DFT results

fluorinated monoclinic HfO2(-111) with 18.3 F per nm², after 4.6 exchanges per nm² of O for 2 F, one impact of a neutral 25 eV Ar atom, incidence along the surface normal, impact parameter 0.85 Å with respect to F at 2.1 Å depth and 1.61 Å with respect to Hf at 2.9 Å depth, surface temperature 0 K, depth counted downward from the top host atom
functional: r2SCAN molecular dynamics
remark: one trajectory, not a mean
instantaneous separation r between the projectile and its nearest neighbour at 34.7 fs: 1.67 Å
instantaneous separation r between the projectile and its nearest neighbour at 39 fs: 1.83 Å
instantaneous separation r between the projectile and its nearest neighbour at 62.5 fs: 2.16 Å
instantaneous separation r between the projectile and its nearest neighbour at 110.1 fs: 2.12 Å
instantaneous separation r between the projectile and its nearest neighbour at 181.9 fs: 2.78 Å
instantaneous separation r between the projectile and its nearest neighbour at 223.9 fs: 3.51 Å